First-principles data

Formula & Symmetry & Case & Theory & Remark & Magnetic moment per atom [Bohr magnetons per atom] \\
\hline
Ru-Ir-Co compound RuIr2Co & Pmmm, #47 & parallel magnetic moments & BEEF-vdW & doubtful & 0.34 \\
MnHf6AsP & P-6, #174 & ferromagnetic configuration & optPBE-vdW & doubtful & 0.11 \\
Fe-Pd-Au compound FePd6Au & P4/mmm, #123 & lattice parameters set to FePd6Ni values & TM & - & 0.60 \\
WRuCoAl & Pmmm & - & PBEsol+SOC & - & 0.40 \\